Simulation summary

Task: estimate the r2SCAN (our DFT code, on a learned potential's structure) result for a Σ13(320) grain boundary in Cu with C in hole 1 and O in hole 3 and C for its roomy atom.
Answer: specific grain boundary resistance 1.712 fΩ m²

Task: estimate the LDA (SIESTA, on a learned potential's structure, single-ζ) result for the Mo Σ5(310) GB with S substituting for Mo at the expanded site.
Answer: specific grain boundary resistance 1.152 fΩ m²

Task: estimate the LDA (CP2K, on a learned potential's structure) result for a Σ19(116) grain boundary in Mo.
Answer: specific grain boundary resistance 0.8187 fΩ m²

Task: estimate the r2SCAN (our DFT code, on a learned potential's structure) result for the Cu Σ17(410) GB with S substituted for Cu at the loose site.
Answer: specific grain boundary resistance 0.7585 fΩ m²

Q: What does LDA (CP2K, on a learned potential's structure) give for the B-doped W Σ5(310) GB (interstitial site 1)?
A: The specific grain boundary resistance is 2.022 fΩ m².

Task: estimate the LDA (SIESTA, on a learned potential's structure, single-ζ) result for the Ru (101̄3) GB (configuration 2) with a vacancy at its compressed site.
Answer: specific grain boundary resistance 0.6454 fΩ m²

Q: What does r2SCAN (CP2K, on a learned potential's structure) give for a Σ3(111) grain boundary in Cu with B at interstitial site 1 and Si at the roomy substitutional site?
A: The specific grain boundary resistance is 0.7182 fΩ m².

Q: What does r2SCAN (our DFT code, on a learned potential's structure) give for a (101̄1) grain boundary in Ru with S at interstitial site 1, in a 2-fold supercell?
A: The specific grain boundary resistance is 0.6556 fΩ m².